Simulation summary

| formula | space group | method | alloy formation enthalpy from the C2/c parent compounds Ba2ZnO3 and Ba2HgO3 [meV atom⁻¹] |
|---|---|---|---|
| ordered Ba2Zn0.75Hg0.25O3 | P1, No. 1 | MACE-MPA-0 (machine-learned potential) | 6.240 |